Simulation summary

B at the (20-21)[1-210] symmetric tilt grain boundary in hcp Ru, most stable site, one solute atom per 0.72 nm² by r2SCAN => nearest Ru neighbor distance of the B solute 2.07 angstrom, Bader charge of the B solute -0.11 e, Voronoi volume of the B solute 9.0 Å³